Experimentally, Si (diamond, Fd-3m) has a hole mass of 0.5 m_e (298 K).
Q: What does HSE06 with spin-orbit coupling where it matters, averaged at 300 K, over all directions give for hexagonal diamond Si [P63/mmc]?
A: The average hole effective mass (HSE06) is 0.43 m_e.

Q: What does HSE06 with spin-orbit coupling where it matters, averaged at 300 K, over all directions give for HfSrN$_2$ [P4/nmm]?
A: The average hole effective mass (HSE06) is 0.71 m_e.

Task: estimate the HSE06 with spin-orbit coupling where it matters, averaged at 300 K, over all directions result for MgBeSe2 [I-42d].
Answer: average hole effective mass (HSE06) 0.86 m_e

Task: estimate the HSE06 with spin-orbit coupling where it matters, averaged at 300 K, over all directions result for BeZnTe$_2$ [Pna2$_1$] (carriers: holes).
Answer: average hole effective mass (HSE06) 0.43 m_e

Q: What does HSE06 with spin-orbit coupling where it matters, averaged at 300 K, over all directions give for ordered TlIn$_{0.75}$Al$_{0.25}$S$_2$ [P6$_3$/mmc]?
A: The average hole effective mass (HSE06) is 0.40 m_e.

Task: estimate the HSE06 with spin-orbit coupling where it matters, averaged at 300 K, over all directions result for chalcopyrite CuBSe2 [I-42d].
Answer: average hole effective mass (HSE06) 0.53 m_e

Q: What does HSE06 with spin-orbit coupling where it matters, averaged at 300 K, over all directions give for AlBeMgAgSe$_4$ [I-4]?
A: The average hole effective mass (HSE06) is 1.18 m_e.

Q: What does HSE06 with spin-orbit coupling where it matters, averaged at 300 K, over all directions give for chalcopyrite magnesium silicon arsenide [I-42d]?
A: The average hole effective mass (HSE06) is 0.38 m_e.